Computed values

NbGe2 in P6222, (10-10) surface, ending in half a plane of Ge over Ge
functional: DFT-r2SCAN
work function: 4.5 eV

ScAg<sub>4</sub> in No. 87, (110) surface plane, top layer Ag, then Ag and Sc
functional: DFT-r2SCAN
work function: 4.2 eV

Ti<sub>2</sub>FeSi<sub>2</sub> in No. 12, (010) surface plane, top layer Ti<sub>2</sub>FeSi<sub>2</sub>, then Ti<sub>2</sub>FeSi<sub>2</sub>
functional: DFT-r2SCAN
work function: 4.4 eV

ZnMnScS<sub>4</sub> in No. 74, (101) surface plane, top layer half a plane of S, then Mn<sub>2</sub>Sc
functional: DFT-r2SCAN
work function: 6.1 eV

Hf<sub>5</sub>Si<sub>3</sub> in No. 193, (10-11) surface plane, top layer half a plane of Hf, then Si
functional: DFT-r2SCAN
work function: 3.6 eV

Ca<sub>10</sub>Bi<sub>4</sub>O<sub>3</sub> in No. 139, (001) surface plane, top layer CaBi, then Ca<sub>2</sub>O
functional: r²SCAN+rVV10
work function: 2.1 eV

Y<sub>3</sub>C in No. 71, (013) surface plane, top layer half a plane of Y, then Y and C
functional: r²SCAN+rVV10
work function: 3.0 eV

SrCu2Ga5 in Immm, (103) surface, ending in Cu over 2 Ga
functional: DFT-r2SCAN
work function: 3.9 eV

Y<sub>2</sub>CdGe<sub>2</sub> in No. 127, (100) surface plane, top layer Ge, then Y
functional: DFT-r2SCAN
work function: 3.8 eV

NiP in No. 36, (001) surface plane, top layer half a plane of P, then 2 Ni
functional: DFT-r2SCAN
work function: 5.1 eV

Pd2UGe2 in I4/mmm, (001) facet, Ge termination above 2 Pd
functional: DFT-r2SCAN
work function: 4.4 eV

D022 TaNi<sub>3</sub>, (101) surface plane, top layer half a plane of Ni, then Ni and Ta
functional: DFT-r2SCAN
work function: 4.6 eV

Au3In2 in P-3m1, (10-10) surface, ending in Au over AuIn
functional: DFT-r2SCAN
work function: 4.6 eV

Pd5TlAs in P4/mmm, (100) surface, ending in half a plane of Pd2Tl over Pd3As
functional: DFT-r2SCAN
work function: 4.4 eV

MgHgSi<sub>2</sub>As<sub>4</sub> in No. 82, (101) surface plane, top layer half a plane of Hg, then As
functional: DFT-r2SCAN
work function: 4.3 eV

antiperovskite La3InO in Pm-3m, (111) surface, ending in La3In over O
functional: r²SCAN+rVV10
work function: 3.1 eV

Pd<sub>3</sub>Ag<sub>2</sub>S in No. 213, (111) surface plane, top layer S (out of Pd<sub>3</sub>S), then 3 Pd
functional: DFT-r2SCAN
work function: 5.3 eV

Cr<sub>3</sub>Al in No. 223, (100) surface plane, top layer half a plane of Cr, then Cr<sub>2</sub>Al
functional: DFT-r2SCAN
work function: 4.3 eV

NiB in No. 141, (101) surface plane, top layer Ni, then B and Ni
functional: DFT-r2SCAN
work function: 4.9 eV

Sc<sub>5</sub>Se<sub>7</sub> in No. 12, (001) surface plane, top layer Sc, then Se
functional: DFT-r2SCAN
work function: 4.1 eV

half-Heusler YPdBi in F-43m, (100) surface, ending in Pd over YBi
functional: DFT-r2SCAN
work function: 3.4 eV

CoSn3 in Cmce, (110) surface, ending in half a plane of Sn over half a plane of Sn and Sn
functional: DFT-r2SCAN
work function: 4.2 eV

ScZrCo<sub>2</sub>Al in No. 44, (011) surface plane, top layer ZrCo, then Al
functional: DFT-r2SCAN
work function: 3.6 eV

LaPd2SbP in P4/nmm, (001) surface, ending in half a plane of Sb over 2 Pd
functional: DFT-r2SCAN
work function: 4.4 eV

Ba6Bi3O in Cmc21, (221) surface, ending in Ba over Ba and 2 Ba
functional: r²SCAN+rVV10
work function: 2.4 eV

Ba3Sb4 in Fdd2, (101) surface, ending in Sb over Sb and Ba
functional: r²SCAN+rVV10
work function: 3.6 eV

MgB<sub>2</sub>C<sub>2</sub> in No. 64, (001) surface plane, top layer half a plane of Mg, then BC<sub>3</sub>, B<sub>6</sub>C<sub>2</sub> and BC<sub>3</sub>
functional: DFT-r2SCAN
work function: 3.7 eV

CePdIn4 in Cmcm, (010) surface, ending in 2 In over In
functional: DFT-r2SCAN
work function: 4.0 eV

Ti<sub>6</sub>Mn<sub>5</sub>Si in No. 59, (010) surface plane, top layer Mn<sub>5</sub>Si, then 6 Ti
functional: DFT-r2SCAN
work function: 3.5 eV

LaNiO<sub>3</sub> in No. 62, (010) surface plane, top layer half a plane of O, then Ni
functional: DFT-r2SCAN
work function: 5.5 eV

UMn<sub>2</sub>Ge<sub>2</sub> in No. 139, (001) surface plane, top layer U, then Ge
functional: DFT-r2SCAN
work function: 2.9 eV

Nb<sub>2</sub>Cr<sub>2</sub>C<sub>3</sub> in No. 12, (31-1) surface plane, top layer Cr, then Nb<sub>2</sub>C<sub>3</sub>
functional: DFT-r2SCAN
work function: 4.1 eV